Task: estimate the optB86b-vdW result for the (110) face of MgZrIrIn [F-43m, #216] (film thickness 9.3 Å).
Answer: vacuum work function 3.9 eV

Q: What does PBEsol give for the point defect Zn$_{Pd}$ in PdCu$_2$Sn$_2$ [P-6m2, #187] (substituted fraction x = 1/6)?
A: The substitution energy is 1.7 eV.

Q: What does r²SCAN give for Ag$_6$Cu [Fmmm, #69]?
A: The lattice parameter a is 4.103 Å, the b is 4.104 Å, the lattice parameter c is 27.41 Å, the ρ is 10.23 g/cm3, the average nearest-neighbour interatomic distance is 2.805 Å and the mean interatomic distance between copper and its 12 nearest neighbouring atoms is 2.754 Å.

Q: What does HSE06 give for Ca$_3$Fe$_3$Si$_2$SbO$_{14}$ [P321, #150] (remark: not the ground state)?
A: The computed largest E$_g$ near the Fermi energy is 3.649 eV, the computed E$_{LUMO}$ − E$_{HOMO}$ is 3.649 eV and the largest local magnetic moment (spin contribution) is 4.185 Bohr magnetons.

Q: What does HSE06 give for the neutral point defect V$_{Li}$ in LiH$_2$AsOF$_6$ [Imma, #74] (calculated in a cell of 44 atoms) (remark: doubtful: differences from other cells or methods may come from unequal k-meshes, smearings or other settings)?
A: The largest local magnetic moment (spin contribution) is 0.220 Bohr magnetons.

Q: What does r²SCAN+D3(BJ)-ATM+SOC give for the neutral point defect Mg$_{Ag}$ (8-fold site) in Mg$_4$Au$_2$Ag$_3$ [P-3m1, #164] (supercell size: 36 atoms, reference: pure elements) (remark: doubtful: it includes the strain energy of another functional's geometry)?
A: The energy of formation is 0.1 eV.

Task: estimate the PBEsol result for the point defect Y$_{Ba}$ (10-fold site) in Ba$_3$AlO$_5$ [I4/mcm, #140] (substituted fraction x = 1/24).
Answer: substitution energy -2.5 eV

Q: What does HSE06 give for Hf$_2$FeCu [P4/mmm, #123]?
A: The magnetic moment is 0.1 μB per atom.

Q: What does r²SCAN give for Sb substituting for S (5-fold site) in BaLaAgS3 [Cmcm] (1 in 18)?
A: The total spin moment m$_s$ of the cell is 1 Bohr magnetons and the largest local magnetic moment (spin contribution) is 0.323 Bohr magnetons.

Task: estimate the SevenNet-0 (machine-learned potential) result for Mn substituting for Fe in UFe2Si2 [I4/mmm] (1 of 10 replaced).
Answer: substitution energy 0.3 eV

Task: estimate the PBEsol result for the (001) face of Mo$_2$IrNiGe$_2$ [P-4m2, #115] (film thickness 18.9 Å).
Answer: specific surface energy 1.7 J/m^2

Task: estimate the HSE12 result for the (110) face of B$_2$NP [Pmc2$_1$, #26] (film thickness 7.5 Å) (remark: doubtful: it includes the strain energy of another functional's geometry).
Answer: specific surface energy 0.5 J/m^2